With DFT (r2SCAN), we obtain for orthorhombic Ni3La4Ca2N6 (Immm) a G-modulus of 52 GPa and a modulus of elasticity of 133 GPa.
With r2SCAN+D4, we obtain for monoclinic VNb2S9 (P2_1/m) a G-modulus of 26 GPa and a modulus of elasticity of 64 GPa.